Task: estimate the PET-OMAD-S (machine-learned potential) result for CGe2Si2 in R3m.
Answer: lowest q = 0 optical phonon frequency ν_opt (minus sign if imaginary) 46.34 cm⁻¹